Computed values

compound & case & method & remark & result \\
\hline
SiO2(101) (α-cristobalite, 4.9 single silanols/nm²) & band of the umbrella of CH3 bonded to Si (3 modes per cell) at the reacting site before the step O-SiMe3* + SiCl4 → O-SiCl3* + SiMe3Cl (earlier: SiMe3(NMe2) binds at O-H and loses NMe2 as HNMe2), 1.6 nm² cell & r²SCAN+rVV10 & not checked against measurements & absolute IR intensity A per cell (E-field perpendicular to the surface) 19 km/mol \\
bare (0001)-oriented Ru & band of the C-H stretch of CH3 bonded to N (the lower in wavenumber of 2 such; 2 modes per cell) at the reacting site before the step NMe2* → NMe* + CH3* (earlier: NMe2 is adsorbed alone), 1.0 nm² cell & PBEsol & not checked against measurements & absolute IR intensity A per cell (E-field perpendicular to the surface) 17 km/mol \\
bare (111)-oriented Ir & band of the symmetric Pt-C stretch of CH3 bonded to Pt (one mode per cell) at the reacting site after the step Pt(MeCp)Me3 → Pt(MeCp)Me2* + Me*, 1.0 nm² cell & r²SCAN+rVV10 & not checked against measurements; other bonds also changed, which the equation doesn't show; the product may have lower forms & absolute IR intensity A per cell (E-field perpendicular to the surface) 0.1 km/mol \\
otherwise H-passivated (110) surface of Si & band of the bend of SiH bonded to three Si (4 modes per cell) at the reacting site before the step Br* + H* → HBr(g) (at two bonded surface atoms (Ge-Br and Ge-H)), 1.3 nm² cell & PBEsol & not checked against measurements; rough, from few k-points & infrared band strength per cell, summed over the two in-plane axes 800 km/mol \\
β-Si3N4(10-10) with 4.5 NH2/nm² and 4.5 NH/nm² & band of the N-H stretch of hydrogen-bonded NH bonded to two Si (one mode per cell) at the reacting site after the step N-H* + SiMe3(NMe2) → N-SiMe3* + HNMe2, 1.3 nm² cell & r²SCAN+rVV10 & not checked against measurements; the product may have lower forms & absolute IR intensity A per cell (E-field perpendicular to the surface) 0.8 km/mol \\
bare (110)-oriented Mo & band of the up-and-down vibration of H bonded to three Mo (mixed with the in-plane vibration of H bonded to three Mo; one mode per cell) at the reacting site after the step N2H4 → NHNH2* + H* (N2H4 dissociates at a bond to H), 1.1 nm² cell & PBEsol & not checked against measurements; the product may have lower forms & absolute IR intensity A per cell (E-field perpendicular to the surface) 0.6 km/mol \\
a-InGaZnO4 (6.9 OH/nm²) & band of the bend of OH bonded to Ga and In (the higher in wavenumber of 2 such; one mode per cell) at the reacting site after the step O-Si(SiCl3)Cl2* + H2O → O-Si(SiCl3)Cl(OH)* + HCl (earlier: Si2Cl6 binds at O-H and loses Cl as HCl; SiCl3 = trichlorosilyl), 1.2 nm² cell & PBEsol & not checked against measurements; one small patch, and a learned potential made the glass; another conformer than in r2SCAN+rVV10; the product may have lower forms & absolute IR intensity A per cell (E-field perpendicular to the surface) 0.1 km/mol \\
clean Si0.5Ge0.5(001)(2×1) & band of the scissor of SiH2 bonded to C and Si (one mode per cell) at the reacting site after the step SiH3CH3(g) → SiH2CH3* + H* (at the two atoms of one dimer (bare Si and bare Si)), 2.5 nm² cell & PBEsol & not checked against measurements; the product may have lower forms & absolute IR intensity A per cell (E-field perpendicular to the surface) 0.8 km/mol \\